Simulation summary

C vacancy with 3 N in place of 3 Si beside it near the interface of SiO2 on the polar faces of 4H-SiC, interface 1 (SiO2 on the silicon face, (0001), of 4H-SiC), 3.8 Å into the 4H-SiC by HSE06 (remark: one site in one model; a broken-symmetry spin state; this method missed its lab check) → isotropic C-13 hyperfine coupling of the atom with the most spin at charge state -2 145.6 MHz